DFT results

Q: What does anisotropic Eliashberg theory in PBEsol give for Ta4RuP [P4/mcc]?
A: The anisotropic Eliashberg T_c is 15.7 K.

Task: estimate the r2SCAN+rVV10 result for AlCuLi₂ [P6₃/mmc].
Answer: volume per atom 17 Å³ per atom

Task: estimate the r2SCAN+rVV10 result for Br₂Li₅N [Immm].
Answer: mass per unit volume 2.56 g cm⁻³, energy relative to competing phases -12 meV per atom and crystal binding energy relative to isolated atoms 3.10 eV per atom

Task: estimate the r2SCAN with the coupling to phonons result for PtPb [P63/mmc].
Answer: linear specific heat coefficient at the r2SCAN level 4.00 mJ/(mol K²)

Task: estimate the GGA-PBEsol result for AlCuY [P6̄2m].
Answer: PBEsol orientation-averaged coefficient of linear thermal expansion α at room temperature in the full quasiharmonic approximation 13.2 ppm/K and PBEsol percentage of the other modes' thermal expansion cancelled at room temperature by phonons that stiffen on expansion 0.0 %

Task: estimate the r²SCAN result for Ca2Pt2Al [Immm].
Answer: volume per atom 21 Å³ per atom

Q: What does optB86b-vdW give for BiH₂S₆Ta₃ [C2/m] (ISPIN = 1)?
A: The enthalpy of formation is -0.9 eV per atom.

Task: estimate the r²SCAN result for TiP2Se2S4 [Fdd2].
Answer: volume per atom 28 Å³ per atom

Task: estimate the HSE result for IScSe [Pmmn].
Answer: calculated band gap 2.3 eV

Task: estimate the r²SCAN result for CsO₄TlW [C2/m].
Answer: mass per unit volume 6.51 g cm⁻³ and crystal binding energy relative to isolated atoms 5.22 eV per atom

Q: What does HSE06, on the structure from r2SCAN, of the electrons alone, at long wavelengths give for behierite (tantalum orthoborate)?
A: The birefringence at the HSE06 level is 0.017 and the index of refraction calculated with HSE06 is 2.117.

Task: estimate the r²SCAN result for CaAlB4 [P6/mmm].
Answer: volume per atom 10 Å³ per atom

Q: What does r²SCAN give for As₃LaNaNi₃O [P4/nmm]?
A: The enthalpy of formation is -1.1 eV per atom.

Task: estimate the HSE result for KSnP [P63mc].
Answer: calculated smallest direct band-gap energy E_g,dir 1.53 eV

Q: What does r2SCAN+D4 give for AsPtSc [F4̄3m]?
A: The volume per atom is 19 Å³ per atom.

Q: What does r2SCAN+rVV10 give for F₈SiSn₂ [C2]?
A: The volume per atom is 14 Å³ per atom.

Task: estimate the a learned potential, which relaxed it where DFT didn't result for YIr3GaSi [P-6m2].
Answer: MLFF-relaxed volume 16.38 Å³ per atom, energy of formation from structural optimisation using only a machine-learning force field -0.802 eV per atom and E_hull (ML potential only, no DFT relaxation) 55 meV per atom

Task: estimate the r²SCAN result for lutetium sesquioxide [Pbcn].
Answer: total magnetic moment per atom 0.0 μ_B/atom

Q: What does r²SCAN give for Li₂PPt [P6̄m2]?
A: The total magnetic moment per atom is 0.0 μ_B/atom.

Q: What does GGA-PBEsol give for CaPdCd [P-62m]?
A: The phonon-limited resistivity along the most conductive direction at room temperature is 9.56 μΩ·cm, the maximum-to-minimum directional resistivity ratio is 1.33, the phonon contribution to the electrical resistivity at 77 K (Ziman formula) is 2.02 μΩ·cm, the phonon-limited temperature coefficient of resistivity α (300 K) is 0.349 % per K, the τ_Drude(300 K) is 22.4 fs and the Drude plasma frequency ω_p from PBEsol is 4.57 eV.

Q: What does r²SCAN give for Hf₆RuSb₂ [P6̄2m]?
A: The mass per unit volume is 12.45 g cm⁻³, the energy relative to competing phases is 8 meV per atom, the crystal binding energy relative to isolated atoms is 6.05 eV per atom and the DOS at E_F is 0.64 per eV per atom.

Q: What does HSE give for RbNaZn2P2 [Pmma]?
A: The calculated smallest direct band-gap energy E_g,dir is 1.36 eV.

Task: estimate the r2SCAN, of the electrons alone, at long wavelengths result for Cl₂HfK₄Te₃ [C2/m].
Answer: Δn 0.503 and refraction index 2.202

Task: estimate the r²SCAN result for silicon diphosphate [P2₁/c].
Answer: ε_inf 2.91, lowest optic-mode frequency ω_opt,min 159 cm-1, maximum phonon frequency ω_max at Γ (with NAC) 1309 cm-1 and dielectric factor 1/ε∞ − 1/ε0 in the Fröhlich coupling 0.220